Computed values

## CH₃ on Si-terminated NbSi₂(10-12) with 5.2 I atoms per nm² preadsorbed, A = 1.53 nm²
rev-vdW-DF2 results
remark: this method missed its lab check on clean surfaces
adsorption energy (negative if bound): -2.58 eV
change in adsorption energy from the clean surface (positive if weaker): -0.03 eV

## amorphous oxide with a metal composition of In:Ga:Zn = 1:3:2, Zn atom (neighbours O at 1.90, 1.95, 1.96 and 2.05 Å; nearest metal Ga at 2.79 Å; 2.31 Å from the defect) at an O vacancy (charge +2; the missing O was bonded to 1 In, 2 Ga and 1 Zn; nearest metals In at 2.1 Å, Zn at 2.3 Å, Ga at 2.4 Å, Ga at 2.4 Å and In at 2.8 Å)
LAK ΔSCF on r2SCAN geometries results
remark: not checked against measurements; a learned potential made the glass; without the cell's charged background, about 0.2 eV higher per unit of positive charge
core-level Zn 2p binding-energy shift (relative to its element's mean in the defect-free film): -0.01 eV

## gaseous SiMe2(NEtMe), name: (ethylmethylamido)dimethylsilicon
G0W0@ωB97X-D3(BJ)//ωB97X-D3(BJ) results
remark: not checked against measurements
binding energy of occupied level 1 (counted from the highest, with levels of like energy grouped): 6.7 eV
binding energy of occupied level 2 (counted from the highest, with levels of like energy grouped): 8.7 eV
binding energy of occupied level 3 (counted from the highest, with levels of like energy grouped): 9.4 eV
binding energy of occupied level 4 (counted from the highest, with levels of like energy grouped): 10.8 eV
binding energy of occupied level 5 (counted from the highest, with levels of like energy grouped): 11.1 eV
binding energy of occupied level 6 (counted from the highest, with levels of like energy grouped): 11.7 eV

## one Sc atom on suspended single-layer 1H-MoSe₂ with one O substituting for Se on the upper side
r2SCAN+rVV10 results
remark: not checked against measurements; a trap on the path costs more to leave; from below, a trap on the path costs more to leave
barrier to pass through the sheet from where it lands (from above): 2.45 eV
barrier to pass through the sheet from where it lands (from below): 1.10 eV

## C [Fd-3m, cubic], substitutional selenium dopant, net charge +1, electron spin 1/2, roughly Cs local symmetry
HSE06 results
net spin on all the C atoms: 0.74 electrons
net spin on all the Se atoms: 0.26 electrons

## hydroxylated α-Al2O3(0001), with 15.3 bridging OH per nm², then modified (OH replaced by Cl: 15.3 per nm²), recoil ejection of Al2Cl5 from the surface, kick along the outward normal to the group Al2Cl5 as a whole, which has 2 Al-Cl bonds to the surface and whose Al lies 1.71 Å below the highest atom, 1.37 nm² cell at 0 K
r2SCAN molecular dynamics results
remark: not checked against measurements; a weaker kick already tears the group apart; may be off, as the trajectory didn't conserve energy well; it passes close to another atom; a weaker kick sends it skimming sideways, and might free it in the end; the threshold for a recoil of one of its atoms alone could be quite different
threshold recoil energy (at which the Al leaves as Al3Cl9): 3.31 eV

## SiO₂ layer on the (110) surface of silicon, O atom (bonded to 2 Si at 1.61 to 1.62 Å with an angle of 138°; 2.2 Å from the defect's centre; 1.8 Å into the amorphous SiO2 from the interface) at a Si dangling bond (backed by two O and one Si) with added Cl (charge 0; 1.8 Å into the amorphous SiO2 from the interface) in a stack
HSE06 results
remark: one small model of the interface
intrinsic-atomic-orbital (IAO) charge of O (ground state): -0.91 e

## amorphous oxide with a metal composition of In:Ga:Zn = 2:3:1, O atom (bonded to 3 Ga; 3.64 Å from the defect) at an O vacancy with one H 3.9 Å away (charge -1; as H on metal; the missing O was bonded to 1 In, 2 Ga and 1 Zn; the metals nearest to the vacant site are Zn at 1.5 Å, Ga at 1.8 Å, Ga at 2.1 Å, Zn at 2.6 Å and In at 3.6 Å)
r2SCAN results
remark: not checked against measurements; a learned potential made the glass; metals trap two of the electrons, and in HSE06 such forms are almost never as stable as charge +1; without the cell's charged background, about 0.2 eV higher per unit of positive charge; with the core hole its sign may differ
initial-state O 1s binding-energy shift (relative to its element's mean in the defect-free film): 0.05 eV
initial-state O 1s binding-energy shift (relative to the same atom without the defect): -0.44 eV

## wurtzite AlN [P63mc], O on N's site next to Zr on Al's site, in its lowest form at each charge
r2SCAN results
remark: the spin is unsure; not checked against measurements
lowest principal value of the elastic dipole (positive if it expands the crystal) (charge 0): 6.8 eV
middle principal value of the elastic dipole (positive if it expands the crystal) (charge 0): 11.9 eV
highest principal value of the elastic dipole (positive if it expands the crystal) (charge 0): 18.9 eV

## initially bare rutile TiO2(110), after replacing 1.7 O per nm² by S, reaction O(surface) + 1/2 S2(g) → S(surface) + 1/2 O2(g), cell area 1.15 nm²
RPBE//r2SCAN+rVV10 results
remark: not checked against measurements; sensitive to the slab's thickness
mean reaction energy (from zero up to this coverage): 2.49 eV

## amorphous In-Ga-Zn oxide (In:Ga:Zn = 3:2:1), In atom (bonded to 6 O; 3.47 Å from the defect) at an O vacancy with one H 6.8 Å away (charge +1; as H on metal; the missing O was bonded to 2 In, 1 Ga and 1 Zn; the metals nearest to the vacant site are Zn at 1.9 Å, In at 1.9 Å, Ga at 2.3 Å, In at 2.5 Å and In at 3.4 Å)
LAK on r2SCAN geometries results
remark: such values missed their lab check, which had only other elements; a learned potential made the glass; includes a lasting rearrangement of the glass; the sign means little, as η is near 1
quadrupole coupling C_Q of ¹¹⁵In: 216 MHz

## BP [F-43m, cubic], under uniaxial tension along [110], all other stress components relaxed
r2SCAN results
lowest phonon frequency (over a small supercell's wavevectors without the translations, negative if imaginary, at 15% tensile strain): 7.33 THz
lowest phonon frequency (over a small supercell's wavevectors without the translations, negative if imaginary, at 20% tensile strain): 6.66 THz